Within r²SCAN+U, NaNiScF6 (P-31c) is found to have a nearest neighbours (Ni–F) of 2.01 Å, a nearest neighbours (Sc–F) of 2.02 Å and a nearest neighbours (Na–F) of 2.33 Å.